crystal  system  theory  remark  smallest bond length between Br of the adsorbate and Al of the surface [Å]  longest Ti-Br bond length in the adsorbate [Å]
TiBr4 adsorbed on Al-terminated Al3Ti(110) precovered with 17.1 H per nm²  1.4 nm² cell  rev-vdW-DF2  the search may have missed a lower arrangement of the layer  2.56  2.59